Simulation summary

HSE06, with r2SCAN's spin-orbit correction run on monoclinic As2TeO8 [P2_1/c], wavelength: 266, thickness: 1200, diameter: 40, bias: 3, gap: HSE06, bands: semilocal finished: computed photodiode Eg = 3.36 eV
HSE06, with r2SCAN's spin-orbit correction run on monoclinic MgGa2Te2Se2 [C2], wavelength: 430, thickness: 400, diameter: 20, bias: 0.8, gap: HSE06, bands: semilocal finished: computed photodiode Eg = 2.23 eV
HSE06, with r2SCAN's spin-orbit correction run on tetragonal strontium orthostannate (Sr2SnO4) [P4_2/ncm], wavelength: 193, thickness: 2000, diameter: 80, bias: 5, gap: HSE06, bands: semilocal finished: computed photodiode Eg = 4.57 eV
HSE06, with r2SCAN's spin-orbit correction run on tetragonal Zn2GeSiAs4 [I-4], wavelength: 630, thickness: 500, diameter: 5, bias: 0, gap: HSE06, bands: semilocal finished: computed photodiode Eg = 1.34 eV
HSE06, with r2SCAN's spin-orbit correction run on trigonal Ba2Mg4BiSb3 [P-3m1], wavelength: 580, thickness: 500, diameter: 5, bias: 0, gap: HSE06, bands: semilocal finished: computed photodiode Eg = 0.95 eV
HSE06, with r2SCAN's spin-orbit correction run on orthorhombic HgGeSe3 [C222_1], wavelength: 470, thickness: 400, diameter: 20, bias: 0.8, gap: HSE06, bands: semilocal finished: computed photodiode Eg = 1.61 eV
HSE06, with r2SCAN's spin-orbit correction run on InSbSe [Pnma], wavelength: 980, thickness: 1000, diameter: 20, bias: 1, gap: HSE06, bands: hse06 finished: computed photodiode Eg = 1.14 eV
HSE06, with r2SCAN's spin-orbit correction run on monoclinic strontium aluminate (SrAl2O4) [C2] finished: computed photodiode Eg = 5.90 eV
HSE06, with r2SCAN's spin-orbit correction run on rhombohedral germanium selenide, wavelength: 940, thickness: 800, diameter: 10, bias: 2.8, gap: HSE06, bands: hse06 finished: computed photodiode Eg = 0.60 eV
HSE06, with r2SCAN's spin-orbit correction run on CrVO4-type indium phosphate, wavelength: 150, thickness: 2000, diameter: 80, bias: 5, gap: HSE06, bands: semilocal finished: computed photodiode Eg = 4.47 eV
HSE06, with r2SCAN's spin-orbit correction run on orthorhombic CdGeSe3 [C222], wavelength: 470, thickness: 500, diameter: 20, bias: 1.2, gap: HSE06, bands: semilocal finished: computed photodiode Eg = 1.81 eV
HSE06, with r2SCAN's spin-orbit correction and a shift set by hand run on MgSn2O5 [Cmc21], wavelength: 266, thickness: 1000, diameter: 30, bias: 2, gap: HSE06, bands: semilocal, shift: 0.6 (remark: with an input set by hand) finished: computed photodiode Eg = 4.29 eV